DFT results

1. monoclinic SnSi2O6 (C2), Ga_Sn defect, 1 in 4: PBE+D3(BJ) (remark: doubtful: it includes the strain energy of another functional's geometry) substitution energy 1.61 eV
2. orthorhombic Co3Pd (Pmm2), In_Pd defect, 1 in 8: DFT-LDA substitution energy 0.40 eV
3. Pt5TlSi (P4/mmm), In substituting for Tl, under +2.25% of biaxial strain in the (001) plane (on the ordered crystal's own axes), 1 in 4: PET-MAD-S 1.6 (machine-learned potential) substitution energy -1.45 eV
4. orthorhombic iridium(IV) sulfide (Pnma), P_S defect (site 4 of 4), 1 in 32: GGA-PBEsol substitution energy 0.64 eV
5. tetragonal Ru2Al3 (I4/mmm), Cd_Al defect (next to 9 Al and 5 Ru), 1 in 27: r2SCAN+D3(BJ) substitution energy 2.63 eV
6. 6H-SiC (P63mc), Ga substituting for Si (site 1 of 3), 1 in 24: GGA-PBEsol (remark: doubtful) substitution energy 2.54 eV
7. trigonal Si2CGe (P3m1), P_Si defect (3-fold site), 1 in 18: DFT-LDA (remark: doubtful: it includes the strain energy of another functional's geometry) substitution energy 1.05 eV
8. MoAlB MAB phase (Cmcm), Cd substituting for Al, 1 in 10: GGA-PBE (remark: doubtful: it includes the strain energy of another functional's geometry) substitution energy 1.76 eV
9. CoSbS (P213), P substituting for S, 1 in 8: PET-OMat-S (machine-learned potential) substitution energy 0.37 eV
10. Zr3TiN4 (P4/mmm), C substituting for N (next to 1 Ti and 5 Zr), 1 in 16: r²SCAN substitution energy 1.57 eV
11. Pb2ZrTiO6 (P4mm), Bi substituting for Ti, 1 in 4: GGA-PBEsol (remark: doubtful: it includes the strain energy of another functional's geometry) substitution energy 7.62 eV
12. TiTaSi4 (F222), Zr substituting for Ti, 1 in 6: PET-OMat-S (machine-learned potential) substitution energy 0.23 eV